* amorphous InGaZnO4, Zn atom (bonded to 4 O; 2.63 Å from the defect) at an O vacancy (charge +2; the missing O was bonded to 1 Ga and 3 Zn; nearest metals Zn at 2.1 Å, Zn at 2.6 Å, Zn at 2.7 Å, Ga at 2.9 Å and In at 3.5 Å): HSE06 on r2SCAN geometries (remark: such values missed their lab check; a learned potential made the glass) nuclear quadrupole coupling constant C_Q of ⁶⁷Zn -34.0 MHz